1. trigonal SrCa<sub>2</sub>Mg<sub>6</sub>N<sub>6</sub> (P-31m): PET-OMAD-S (machine-learned potential) ΔE<sub>f</sub> -0.9 eV per atom
2. cubic PtRhAl<sub>2</sub> (Fm-3m): RPA@r2SCAN ΔE<sub>f</sub> -1.0 eV per atom
3. trigonal Sn<sub>2</sub>SiGe<sub>3</sub> (P3m1): optPBE-vdW ΔE<sub>f</sub> 0.1 eV per atom
4. tetragonal Ag<sub>2</sub>Au (I4/mmm): PET-OMat-S (machine-learned potential) ΔE<sub>f</sub> -0.1 eV per atom
5. rhombohedral Mg<sub>2</sub>AsH (R-3m): RPA@r2SCAN ΔE<sub>f</sub> -0.3 eV per atom
6. tetragonal Y<sub>4</sub>MnFeZn<sub>2</sub>C<sub>2</sub> (I4/mmm): HSE06 (remark: doubtful) ΔE<sub>f</sub> -0.3 eV per atom
7. rhombohedral SrAg<sub>2</sub>Cu (R3m): r2SCAN+SOC ΔE<sub>f</sub> -0.1 eV per atom
8. tetragonal AgGeSeF (P4/nmm): SevenNet-0 (machine-learned potential) ΔE<sub>f</sub> -0.7 eV per atom
9. trigonal Ta<sub>3</sub>NbVN<sub>5</sub> (P3m1): r2SCAN+SOC ΔE<sub>f</sub> -1.3 eV per atom
10. orthorhombic PtRh<sub>3</sub> (Cmmm): PET-MAD-S 1.6 (machine-learned potential) ΔE<sub>f</sub> -0.1 eV per atom
11. tetragonal K<sub>3</sub>In<sub>2</sub>I<sub>5</sub> (I4/mmm): PBEsol ΔE<sub>f</sub> -1.2 eV per atom
12. monoclinic Cd<sub>2</sub>Hg<sub>2</sub>S<sub>3</sub>Te (Pc): PBEsol+D3(BJ) ΔE<sub>f</sub> -0.4 eV per atom
13. orthorhombic WCu<sub>3</sub> (Pmm2): MACE-MPA-0 (machine-learned potential) ΔE<sub>f</sub> 0.3 eV per atom
14. rhombohedral Hf<sub>2</sub>TiSe<sub>6</sub> (R-3): r2SCAN+rVV10 (remark: doubtful: it includes the strain energy of another functional's geometry) ΔE<sub>f</sub> -1.5 eV per atom
15. tetragonal CdCu<sub>2</sub>ZnO<sub>4</sub> (P-42m): r2SCAN ΔE<sub>f</sub> -1.0 eV per atom
16. orthorhombic Ta<sub>5</sub>Sn (Cmmm): r2SCAN ΔE<sub>f</sub> 0.0 eV per atom